Simulation summary

Formula	Space group	Method	Result
monoclinic O$_8$RbV$_3$	P2$_1$/m	r2SCAN meta-GGA	bulk over shear modulus 1.87; longitudinal sound speed 3.86 km/s; transverse sound speed 2.16 km/s; mean sound speed 2.40 km/s; Debye temperature 298 K; minimum lattice thermal conductivity 0.79 W/(m K)
orthorhombic Hf$_2$SiZr	Cmcm	r2SCAN meta-GGA	nearest neighbours (Hf–Si) 2.72 Å; nearest neighbours (Zr–Si) 2.81 Å
orthorhombic Ca$_3$Pt$_3$Zn	Cmcm	r2SCAN meta-GGA	states at Fermi level with spin-orbit coupling 0.35 per eV per atom; cohesive energy with spin-orbit coupling 4.23 eV/atom
tetragonal Ni$_2$RuTa$_2$	P4/mbm	r2SCAN meta-GGA	volume 14.0 Å³ per atom
tetragonal CLa$_5$O$_4$	I4/m	r2SCAN meta-GGA	mean Bader charge (La) 1.59 e; mean Bader charge (C) -2.05 e; mean Bader charge (O) -1.47 e
cubic H$_6$LiRhSr	F$\bar{4}$3m	HSE06 hybrid DFT	calculated least direct gap 4.63 eV; calculated band gap with spin-orbit coupling 4.21 eV; calculated least direct gap with spin-orbit coupling 4.57 eV
trigonal Cu$_3$MgSc$_2$	P$\bar{3}$m1	r2SCAN meta-GGA	volume 16.4 Å³ per atom
monoclinic Ag$_3$LiO$_8$Pd$_3$	C2/m	r2SCAN meta-GGA	energy above hull 53 meV/atom; cohesive energy 3.57 eV/atom; density 6.61 g/cm³